DFT results

According to rev-vdW-DF2, CH3CNHCH3(ads) → CH3CNHCH2(ads) + H(ads) on the Ru(0001) surface (remark: not checked against measurements) has a ΔE of reaction with adsorbates at infinite separation of -0.10 eV. At the r2SCAN+rVV10 level, the reaction aniline → C6H6N* + H* (by C-H scission, with the H going to the surface's O) on Mo(110), with half a layer of O in threefold hollows (2×1) (1.12 nm² cell) (remark: not checked against measurements) shows a reaction energy from the separated reactants to the adsorbed products of -0.81 eV. According to HSE06-D3(BJ)//r2SCAN+rVV10, the reaction O-H* + Ru(tmm)(CO)3 → O-Ru(CO)3(tmm·H)* (Ru(tmm)(CO)3 = tricarbonyl(trimethylenemethane)ruthenium) at a full inhibitor layer of butyltrihydroxysilane (bound by Si(nBu)(OH)3 → SiC4H11O3* + H*; 2.8 per nm²) on methylated a-SiO2 (SiOCH model) with 2.8 Si-CH3 and 1.4 OH per nm² (1.45 nm² cell) (remark: not checked against measurements; one patch of a glass that a learned potential made; the slab may have a lower form) has a reaction energy from the separated reactants to the adsorbed products of 0.99 eV.